Computed values

Formula  Symmetry  Case  Functional  Remark  Top optical phonon [cm⁻¹]
Ge3Si5  Amm2  -1% biaxial strain in the (100) plane  Tersoff (force field)  without LO-TO splitting  530
N4 Ta1 W3  P$\bar{3}$m1  -  PET-OMat-S (machine-learned potential)  without LO-TO splitting  551
S2 Ti1  P$\bar{3}$m1  -  rev-vdW-DF2  without LO-TO splitting  367
ordered MoS$_{0.5}$Se$_{1.5}$  -  freestanding sheet  rev-vdW-DF2  without LO-TO splitting  406